Simulation summary

compound & symmetry & system & theory & remark & result \\
\hline
CaZnIn & P31m & Ni atom occupying a Zn lattice site (Ni$_\text{Zn}$), 1 in 9 & BEEF-vdW & - & density of states N(E) averaged over approximately E$_{F}$ ± 0.4 eV 0.604 states/eV per atom \\
Co$_{2}$HfSi$_{2}$ & I4/mmm & Bi atom occupying a Si lattice site (Bi$_\text{Si}$), 25% Bi & HSE06 & - & density of states N(E) averaged over approximately E$_{F}$ ± 0.4 eV 0.287 states/eV per atom; spin polarisation in the vicinity of the Fermi level -16.19 %; total spin magnetic moment of the cell 4.538 Bohr magnetons; maximum site-projected spin moment 1.297 Bohr magnetons \\
IrPt (001) & I4$_{1}$/amd & 7.8 Å film & LDA & doubtful: it includes the strain energy of another functional's geometry & surface energy per unit area 3.31 J m-2 \\
TiW2Mn & F-43m & (110) surface, 8.6 Å film & r2SCAN & doubtful & net magnetic moment μ 0.42 μ_B/atom \\